Calculated properties

HSE03 run on ZrTaV2Ge2 [P4mm, tetragonal], neutral vacant Ge site (next to 4 Ta, 4 V and 1 Zr), 24-atom cell finished: density of states within about 0.4 eV of the Fermi energy = 0.468 states/eV per atom
BLYP run on WPd6Zn [P4/mmm] finished: density of states within about 0.4 eV of the Fermi energy = 0.487 states/eV per atom
r2SCAN run on La2Cu8AlIn [Immm, orthorhombic] finished: density of states within about 0.4 eV of the Fermi energy = 0.502 states/eV per atom, mixing enthalpy with respect to Cmmm LaCu4In and Cmmm LaCu4Al = 4.161 meV per atom
r2SCAN run on Ti3MoRu2 [P4/mmm, tetragonal] finished: density of states within about 0.4 eV of the Fermi energy = 0.655 states/eV per atom